According to HSE06 on r2SCAN+rVV10 geometries, a free-standing (011) slab of polar orthorhombic (Pca21) ZrO₂ with 8 cation layers (polar axis c, at +1.5% biaxial strain, bare, faces named by its polarization as cut) (remark: not checked against measurements; the film left that phase as it relaxed, and what it became depends on the search; the k-mesh can miss a band edge) has an ionisation potential at the positive polar surface of 6.99 eV, an ionization potential of the negatively polarized surface of 6.98 eV, an E_ea (positively polarised face) of 1.67 eV, a P− surface electron affinity of 1.66 eV and a computed band gap (counting any surface states) of 5.3 eV.

According to one-shot HSE06 on r2SCAN+rVV10 orbitals and geometries, a free-standing (-111) film of 5 cation layers cut from monoclinic (P21/c) Hf0.5Zr0.5O2 (Hf and Zr in alternate planes, with 1 × (O added as a peroxide) on each face per 44 Å² cell) (remark: not checked against measurements; the k-mesh can miss a band edge) has an IP (surface with the higher vacuum level) of 8.03 eV, an ionization energy of the surface with the lower vacuum level of 8.00 eV, an electron affinity (EA) at the higher-vacuum-level face of 2.62 eV, an electron affinity relative to the lower of the film's two vacuum levels of 2.59 eV and a computed band gap (counting any surface states) of 5.4 eV.

At the r2SCAN+rVV10 level, a free-standing (110) slab of polar orthorhombic (Pca21) HfO₂ with 8 cation layers (polar axis c, with 3 HF taken up on each face per 36 Å² cell) (remark: the same calculation in HSE06 missed its lab check; sensitive to the arrangement of H; the k-mesh can miss a band edge) shows an ionisation potential from the bulk valence band maximum averaged over the two faces of 7.90 eV.

According to one-shot HSE06 on r2SCAN+rVV10 orbitals and geometries, a freestanding (001)-oriented rutile TiO₂ (P42/mnm) film 9 cation layers thick (bare) (remark: not checked against measurements; the k-mesh can miss a band edge) has a mean ionization potential (IP) of the top and bottom surfaces of 6.80 eV.